Co₂Si [Pnma], Au-for-Si substitution (AuSi), 1 in every 8 substituted
functional: PBEsol+DMFT
highest long-lived on-site d-electron moment in the paramagnetic (PM) phase: 0.525 μB
max. instantaneous d moment: 1.486 μB

Fe2Al [I4/mmm], (100) surface, 7.2 Å film
functional: PBEsol+DMFT
highest long-lived on-site d-electron moment in the paramagnetic (PM) phase: 2.528 μB
max. instantaneous d moment: 2.727 μB

DyCo₂Si₂ [I4/mmm], (100) surface plane, 3.8 Å thin film
functional: PBEsol+DMFT
highest long-lived on-site d-electron moment in the paramagnetic (PM) phase: 0.276 μB
max. instantaneous d moment: 1.404 μB
quasiparticle mass enhancement factor m*/mb: 1.347

TlCuMnSe₂ [I-4m2]
functional: PBEsol+DMFT
remark: not the ground state
highest long-lived on-site d-electron moment in the paramagnetic (PM) phase: 4.695 μB
max. instantaneous d moment: 4.729 μB

LaRhNiSnAs [P4/nmm], (100) surface plane, 6.4 Å thin film
functional: PBEsol+DMFT
highest long-lived on-site d-electron moment in the paramagnetic (PM) phase: 0.127 μB
max. instantaneous d moment: 1.177 μB
quasiparticle mass enhancement factor m*/mb: 1.175

H2MnAsO5 [C2/c], neutral As-on-Mn antisite, 36-atom cell
functional: PBEsol+DMFT
remark: not the ground state
highest long-lived on-site d-electron moment in the paramagnetic (PM) phase: 3.922 μB
max. instantaneous d moment: 3.997 μB

D019 Fe₃Ga, Na-for-Ga substitution (NaGa), 1 in every 6 substituted
functional: PBEsol+DMFT
highest long-lived on-site d-electron moment in the paramagnetic (PM) phase: 1.884 μB
max. instantaneous d moment: 2.389 μB

HfCo₂BGe [I4mm]
functional: PBEsol+DMFT
highest long-lived on-site d-electron moment in the paramagnetic (PM) phase: 0.112 μB
max. instantaneous d moment: 1.406 μB
quasiparticle mass enhancement factor m*/mb: 1.206

CoNi4 [I4/m]
functional: PBEsol+DMFT
highest long-lived on-site d-electron moment in the paramagnetic (PM) phase: 1.313 μB
max. instantaneous d moment: 1.764 μB
quasiparticle mass enhancement factor m*/mb: 2.724

TaCo₂ [Fd-3m], As-for-Co substitution (AsCo), 1 in every 16 substituted
functional: PBEsol+DMFT
highest long-lived on-site d-electron moment in the paramagnetic (PM) phase: 0.205 μB
max. instantaneous d moment: 1.479 μB

chalcostibite CuSbS₂, Ti-for-Cu substitution (TiCu), 12.5% Ti doping
functional: PBEsol+DMFT
highest long-lived on-site d-electron moment in the paramagnetic (PM) phase: 0.314 μB
max. instantaneous d moment: 1.581 μB

MnTa2S6 [C2/m]
functional: PBEsol+DMFT
highest long-lived on-site d-electron moment in the paramagnetic (PM) phase: 1.421 μB
max. instantaneous d moment: 2.148 μB
quasiparticle mass enhancement factor m*/mb: 2.892

HfMnPd₆ [P4/mmm], neutral Mn vacancy defect (VMn), supercell of 32 atoms
functional: PBEsol+DMFT
highest long-lived on-site d-electron moment in the paramagnetic (PM) phase: 4.129 μB
max. instantaneous d moment: 4.200 μB

BeY₃CrS₇ [P6₃], neutral S self-interstitial (Sᵢ), supercell of 24 atoms
functional: PBEsol+DMFT
remark: not the ground state
highest long-lived on-site d-electron moment in the paramagnetic (PM) phase: 3.001 μB
max. instantaneous d moment: 3.239 μB

Sr₂RhPtN [P4/mmm]
functional: PBEsol+DMFT
highest long-lived on-site d-electron moment in the paramagnetic (PM) phase: 0.087 μB
max. instantaneous d moment: 1.180 μB

HfMnIr₂ [Fm-3m]
functional: PBEsol+DMFT
highest long-lived on-site d-electron moment in the paramagnetic (PM) phase: 4.017 μB
max. instantaneous d moment: 4.110 μB

tavorite-type LiNiSO₄F, neutral O self-interstitial (Oᵢ), supercell of 32 atoms
functional: PBEsol+DMFT
highest long-lived on-site d-electron moment in the paramagnetic (PM) phase: 1.908 μB
max. instantaneous d moment: 1.933 μB

CoPdNi [C2/m], (100) surface plane, 10.6 Å thin film
functional: PBEsol+DMFT
highest long-lived on-site d-electron moment in the paramagnetic (PM) phase: 1.610 μB
max. instantaneous d moment: 1.878 μB
quasiparticle mass enhancement factor m*/mb: 4.666

Ba₃Hf₂MnO₉ [P-3m1]
functional: PBEsol+DMFT
highest long-lived on-site d-electron moment in the paramagnetic (PM) phase: 2.981 μB
max. instantaneous d moment: 3.181 μB

RuBiO₄ [P2₁/c], (001) surface plane, 7.3 Å thin film
functional: PBEsol+DMFT
highest long-lived on-site d-electron moment in the paramagnetic (PM) phase: 0.645 μB
max. instantaneous d moment: 1.803 μB

NbCoSi [F-43m]
functional: PBEsol+DMFT
highest long-lived on-site d-electron moment in the paramagnetic (PM) phase: 0.037 μB
max. instantaneous d moment: 1.716 μB

NiGeP3 [Cc], (010) surface, 10.6 Å film
functional: PBEsol+DMFT
highest long-lived on-site d-electron moment in the paramagnetic (PM) phase: 0.050 μB
max. instantaneous d moment: 1.020 μB
quasiparticle mass enhancement factor m*/mb: 1.098

VAlF5 [Immm], (001) surface, 3.8 Å film
functional: PBEsol+DMFT
highest long-lived on-site d-electron moment in the paramagnetic (PM) phase: 2.988 μB
max. instantaneous d moment: 3.011 μB

LiVF₄ [Cmmm]
functional: PBEsol+DMFT
highest long-lived on-site d-electron moment in the paramagnetic (PM) phase: 1.967 μB
max. instantaneous d moment: 2.085 μB